First-principles data

DFT (r2SCAN) predicts that the (100) surface plane of ZnGa2Sb2Te (Imm2) has a surface energy γ of 0.50 J/m^2.

DFT (r2SCAN) predicts that the (120) surface plane of Ni3MnFe2O8 (Imma) has a surface energy γ of 1.32 J/m^2.

DFT (r2SCAN) gives the (010) surface plane of Cu4ZrTi2O8 (P2/m) (remark: may be polar) a surface energy γ of 1.25 J/m^2.

DFT (r2SCAN) gives the (100) surface of LiBH4 (P42/m) a surface energy γ of 0.06 J/m^2.

DFT (PBEsol) predicts that the (120) surface plane of CoPd6AuSe4S4 (P-4) has a surface energy γ of 0.66 J/m^2.

DFT (r2SCAN) gives the (112) surface plane of Rb3LaF6 (P2_1/c) a surface energy γ of 0.29 J/m^2.

r2SCAN+rVV10 predicts that the (010) surface plane of TaOI2Br (Cm) has a surface energy γ of 0.60 J/m^2.

r2SCAN+rVV10 predicts that the (001) surface plane of NaTlBr4 (P2_1/c) has a surface energy γ of 0.15 J/m^2.

DFT (r2SCAN) predicts that the (101) surface plane of TcMn2Fe (Pmmm) has a surface energy γ of 2.34 J/m^2.

DFT (r2SCAN) predicts that the (011) surface of Sc2BC2F (Pnma) has a surface energy γ of 1.58 J/m^2.

r2SCAN+rVV10 predicts that the (21-34) surface plane of silver indium selenide (R-3m) has a surface energy γ of 0.52 J/m^2.

r2SCAN+rVV10 gives the (101) surface plane of InSn3Sb (Imma) (remark: perhaps lowered by a distortion) a surface energy γ of 0.69 J/m^2.

DFT (r2SCAN) gives the (100) surface plane of Fe6Ni2N (P4/mmm) a surface energy γ of 2.02 J/m^2.

DFT (r2SCAN) gives the (001) surface plane of BiTiOsO6 (P2_1) (remark: may be polar) a surface energy γ of 0.85 J/m^2.

DFT (r2SCAN) gives the (001) surface plane of K5BaNb6O18 (P4/mmm) a surface energy γ of 0.76 J/m^2.

DFT (r2SCAN) predicts that the (101) surface plane of bismuth uranate (Immm) (remark: perhaps lowered by a distortion) has a surface energy γ of 0.44 J/m^2.